Calculated properties

PBE0-D3(BJ)//ωB97X-D3(BJ) predicts that the gas-phase EI fragmentation SiF₂(OH)₂ + e⁻ → [SiF(OH)₂]⁺ + F + 2e⁻ (remark: not checked against measurements) has a thermodynamic threshold energy at 0 K of 14.31 eV.
scalar-relativistic ωB97M-V predicts that an isolated Ni⁰–Hg⁰ atom pair (lowest electronic state found, relative to the separate atoms) (remark: not checked against measurements) has an interaction energy ΔE_int at 2.4 Å of -0.192 eV.
HSE gives interstitial O near the interface of SiO2 on Si3N4 (0.5 Å into the amorphous Si3N4 from interface 1, bonded to 2 Si at charge +1, bonded to 2 Si at charge -2) (remark: one site in one model; the defect moves or rebonds away from this site; its depth differs with its charge) a total spin magnetic moment (q = -1) of 1 Bohr magnetons, a nearest-neighbour distance of the O atom (O–Si), q = -1 of 1.592 Å, a q_IAO(O), charge state -1 of -0.93 e and a largest atomic Hirshfeld spin population, on N, charge state -1 of 0.73 Bohr magnetons.
r2SCAN-D4//ωB97X-D3(BJ) gives the gas-phase dissociation GaMe(NMe3) → GaMe + NMe3 (remark: not checked against measurements) a bond dissociation energy (BDE) at 0 K of 0.51 eV.
transition-state theory on optB88-vdW//r2SCAN+rVV10 predicts that bis(tert-butylimido)bis(dimethylamido)molybdenum adsorbed on a full inhibitor layer of acetic acid (bound by AcOH → C2H3O* + O* + ½ H2; 3.9 per nm²), less one molecule per cell, on Mo(110) (clean surface) (1.54 nm² cell, gas at 10 Pa) (remark: not checked against measurements; with estimated vibrations) has a log10 θ_mol,eq (fractional, non-reactive) at 250 °C of -2.8.
r2SCAN+rVV10//rev-vdW-DF2 predicts that TiCl₄ on Cl-covered, Si-terminated TiSi₂(111) (C54 phase, Cl coverage 10.3 nm⁻²) (1.36 nm² cell) (remark: the same calculation in rev-vdW-DF2 missed its lab check on clean surfaces; the surface itself rearranges; the layer rearranges into a lower form than its reference; it may split as it lands; may include a further rebuilding of the surface) has an E_ad (negative = bound) of -0.46 eV.
r2SCAN+rVV10 predicts that the reaction Si-N + HCl → Si-Cl + H-N of one molecule with one Si-N bond in a-SiCN:H (39 at.% H, Si₃₆N₂₂C₂₈H₅₄) (lowest found in a search over such bonds) (remark: this method missed its lab check on reaction energies; the glass is a bond-switching model) has a Δ_rE relative to the infinitely separated molecule and glass, negative if exoergic of -1.70 eV.
ωB97X-D3(BJ) predicts that gaseous WOBr (name: bromooxotungsten) has a Hirshfeld charge q(W) of 0.49 e, a Hirshfeld charge q(O) of -0.32 e, a Hirshfeld charge q(Br) of -0.17 e, a Hirshfeld spin on W of 2.94, a Hirshfeld spin on O of -0.01 and a Hirshfeld spin on Br of 0.08.
transition-state theory on ωB97M-V//r2SCAN+rVV10 predicts that the reaction O-H* + HfCl4 → O-HfCl3* + HCl at a full inhibitor layer of butanethiol (bound by BuSH + OH* → C4H9S* + H2O; 2.7 per nm²), less one molecule per cell, on amorphous TiO₂ with 4.1 OH/nm² (1.46 nm² cell, gas at 10 Pa) (remark: not checked against measurements; an unconfirmed saddle; one patch of a glass that a learned potential made; with estimated vibrations) has a log10 of the reactive sticking coefficient at 250 °C of 0.0.
LAK on r2SCAN geometries predicts that an In atom (bonded to 6 O; 2.79 Å from the defect) at an O vacancy holding one H (charge -1; as H on metal; the missing O was bonded to 3 In and 1 Zn; nearest metals In at 1.7 Å, In at 2.1 Å, In at 2.5 Å, In at 2.7 Å and Zn at 3.7 Å) in non-crystalline In–Ga–Zn oxide with [In]:[Ga]:[Zn] = 3:1:2 (remark: such values missed their lab check, which had only other elements; a learned potential made the glass; it may ionize in a larger cell; metals trap two of the electrons, and in HSE06 such forms are almost never as stable as charge +1) has a ¹¹⁵In quadrupolar coupling constant C_Q of -174 MHz.
r2SCAN+rVV10 predicts that calcium and zirconium co-doped GaN, rocksalt phase, at 25% and 25% of the cation sites, respectively (stress-free, one quasi-random Ga24Ca12Zr12N48 cell) (remark: not checked against measurements) has an a-axis length of 4.569 Å.
r2SCAN on HSE06 geometries gives substitutional germanium on the nitrogen site (GeN) in β-silicon nitride (charge +2, spin 1/2, on the N site with 3 Si at a mean 1.73 Å, about C1 symmetry, nucleus: Si with 3 N at 1.70 to 1.71 Å and 1 Ge at 2.23 Å, 2.23 Å from the atom with the most spin) (remark: this charge is never the stable one; the isotropic part lacks core polarization) a Fermi-contact hyperfine coupling a for silicon-29 of -12.5 MHz and an anisotropic HF interaction constant b for ²⁹Si (defined by A∥ = a + 2b) of -3.80 MHz.
r2SCAN+rVV10 predicts that a shorted capacitor of polar (Pca21) HfO2 (001) between Si-ended NiSi2(001) electrodes (8 cation planes thick, fluorite-type NiSi2 strained to fit the film, abrupt single-domain model, polarization counted from cubic fluorite) (remark: not checked against measurements) has a bulk-averaged out-of-plane polar cation–anion offset Δz_bulk of 0.29 Å.
ωB97M-V/C-PCM//B3LYP-D4 predicts that the aqueous cleavage of the Hf-O bond of Hf(OH)2F-OHf(OH)3 (a cluster model of HfO2) by HCl (3 further explicit waters, etchant at 1 mol/L, its parts already together, a path on which the metal first binds the new group) (remark: this method missed its lab check; the change with temperature is unreliable; the metal has fewer neighbors than in many solids, so may react far more easily than its film; the metal may hold too few waters; ωB97M-V's barriers on metals are below measured ones; forms with a further bridge, which can be much lower, were left out) has a log10(k_Eyring/s⁻¹) per bond at 80 °C with 1 mol/L pre-associated etchant of 2.6.
PBEsol on r2SCAN+rVV10 geometries predicts that a slab model of the tetragonal Hf₀.₅Zr₀.₅O₂ (110) surface (P42/nmc, free-standing, 2 cation layers) (indexed on a 3.6 × 3.6 × 5.2 Å cell, Hf and Zr in alternate planes, bare, held to its symmetry) (remark: not checked against measurements) has an energy of the parent bulk crystal relative to the bulk monoclinic (P21/c) phase of 106.6 meV per cation.
rev-vdW-DF2//r2SCAN+rVV10 predicts that tetrakis(dimethylamido)hafnium adsorbed on a full inhibitor layer of bis(dimethylamino)dimethylsilane (bound by SiMe2(NMe2)2 → SiC4H12N* + C2H6N*; 1.3 per nm²), less one molecule per cell, on W(110) (clean surface) (1.48 nm² cell) (remark: not checked against measurements) has an energy of molecular adsorption, with negative values meaning bound of -1.96 eV.